Computed values

formula; symmetry; method; volume per atom [Å^3/atom]
monoclinic SrGe2O5; C2/c, No. 15; r2SCAN meta-GGA; 12